First-principles data

Crystal; Symmetry; System; Functional; Calculated band gap [eV]
CdMg4S4Te; R3m, #160; ε_biax = -1% in the (0001) plane; DFT (PBE); 0.56